YPb2 (Cmcm) / r2SCAN / imaginary part of the dielectric constant due to interband transitions at 0.5 eV: 92 / imaginary part of the dielectric constant due to interband transitions at 0.75 eV: 52 / imaginary part of the dielectric constant due to interband transitions at 1 eV: 34 / imaginary part of the dielectric constant due to interband transitions at 1.25 eV: 25 / imaginary part of the dielectric constant due to interband transitions at 1.5 eV: 23 / imaginary part of the dielectric constant due to interband transitions at 2 eV: 17
Mn2Ni9Ge (P4/mmm) / r2SCAN / net magnetic moment μ: 1.00 μB per atom
Ba5Re3O15Cl (P63cm) / r2SCAN / calculated electronic band gap: 3.06 eV
CsMg(NH)(NH2) (Pnma) / r2SCAN shifted to the HSE06 gap / photon energy at which the direct absorption coefficient reaches 1 μm⁻¹: 3.34 eV / calculated excess of the optical onset over the energy gap: 0.28 eV / photon energy at which the direct absorption coefficient reaches 10 μm⁻¹: 4.75 eV / optical absorption coefficient for vertical transitions at a wavelength of 589 nm: 0.00 per μm / η_max of an ideal 0.5 μm thick solar cell (direct transitions only): 2.5 %
LiAlP2S6 (C2/c) / r2SCAN+rVV10 / average Bader volume of Li: 3.6 Å³ / average Bader volume of Al: 4.8 Å³ / average Bader volume of P: 10.8 Å³ / average Bader volume of S: 29.1 Å³
LuPtIn (P-62m) / r2SCAN / bulk modulus B: 118 GPa
K4PbNp3O12 (Im-3m) / r2SCAN+U / modulus of the Np atomic spin moment with SO coupling: 0.90 Bohr magnetons
Mn2Fe3Al3 (Immm) / r2SCAN / bulk modulus B: 118 GPa
La2SnP (Cmcm) / r2SCAN+rVV10 / R(450 nm): 36 % / R(550 nm): 40 % / R(633 nm): 38 % / R(650 nm): 38 %
ZnRuCl6 (C2/m) / r2SCAN+rVV10 shifted to the HSE06 gap / RI (λ = 589 nm, close to the ac-plane normal): 2.18 / n (λ = 589 nm, E at 55° to a): 2.39 / refractive index at 34° from [001] at a wavelength of 589 nm: 2.80
Sn3Te (P4/mmm) / r2SCAN+rVV10 / worst-axis ρ0λ: 14.6 ×10⁻¹⁶ Ω m²
YScNi10 (Pmmm) / r2SCAN / Y 4d orbital occupancy per atom: 2.3 / normalized first moment of the occupied Y 4d projected density of states about EF: -2.84 eV / Sc 3d orbital occupancy per atom: 1.8 / normalized first moment of the occupied Sc 3d projected density of states about EF: -2.50 eV / Ni 3d orbital occupancy per atom: 8.8 / normalized first moment of the occupied Ni 3d projected density of states about EF: -2.04 eV